We ran DFT-r2SCAN on TiNb [Pm-3m] and found that its D_calc is 6.60 g/cm3, its E_coh is 5.47 eV per atom and its density of states at the Fermi level is 1.33 per eV per atom.

When CoAs [Pnma] is calculated with DFT-r2SCAN, the relative mass increase Δm/m0 for the first S uptake step is 24.0 %.

When Cr7Ge [P4/mmm] is calculated with DFT-r2SCAN, the volume is 14.9 Å3/atom.

We ran r²SCAN+rVV10 on a chalcopyrite ZnSnSb2(001) slab and found that its surface energy is 0.74 J m⁻².

When VPO5 [Pmmn] is calculated with DFT-r2SCAN, the heat of formation is -2.25 eV per atom. As measured, VPO5 (phase not stated) has a formation enthalpy of -1658.5 kJ/mol, or -2.4556 eV/atom (298 K).

When InSe [I4/mmm] is calculated with DFT-r2SCAN, the heat of formation is -0.61 eV per atom. As measured, InSe (phase not stated) has a formation enthalpy of -118 kJ/mol (298.15 K).

When SrLuAgTe3 [P21/m] is calculated with r²SCAN+rVV10, the D_calc is 6.84 g/cm3 and the E_coh is 4.24 eV per atom.

We ran DFT-r2SCAN on Pu5AgHg2 [I4/mmm] and found that its theoretical band-gap energy is 0.00 eV.